Q: What does HSE06 give for a ZnSe(110)/AgInS₂(110) stack (remark: not checked against measurements)?
A: The valence band offset Ev(ZnSe) − Ev(AgInS₂) is 0.06 eV and the conduction band offset Ec(ZnSe) − Ec(AgInS₂) is 0.94 eV.

Task: estimate the r2SCAN+rVV10 result for a CdSnP₂(110)/AlGaAs₂(112) [zincblende (110)] stack, fit 3 (remark: not checked against measurements).
Answer: valence band offset Ev(CdSnP₂) − Ev(AlGaAs₂) -0.03 eV and conduction band offset Ec(CdSnP₂) − Ec(AlGaAs₂) -0.57 eV